Simulation summary

- O vacancy near the interface of HfO2/SiO2 on the (001) surface of Si, 4.6 Å from the second SiO2/HfO2 interface, numbered 3, into amorphous HfO2, 3 Hf bonded: HSE06 (remark: one site in one model; shallow levels aren't counted; includes a wider rearrangement of the stack; a lower structure may be missing) stable charge with the Fermi level at the VBM of Si 2 e, stable charge with the Fermi level at the CBM of Si 0.00 e